Simulation summary

RPBE//r2SCAN+rVV10 run on clean InP(001)-2×4 with mixed dimers, neutral Be atom on In's site, 2.77 nm² cell (remark: r2SCAN+rVV10 missed its lab check; includes a rearrangement of the surface) finished: segregation energy from the sixth atomic layer to the second atomic layer (a fourfold site next to one cation) (negative if favourable) = 0.19 eV